Simulation summary

## low-density a-InGaZnO4 (ρ = 5.53 g/cm³), Ga atom (neighbours O at 1.77, 1.86, 1.86 and 1.88 Å; nearest metal Ga at 3.02 Å), quenched structure 7, no defects
r²SCAN results
remark: not checked against measurements; a learned potential made the glass
Ga 1s binding energy shift in the initial-state approximation, relative to the Ga mean in the pristine film: -0.22 eV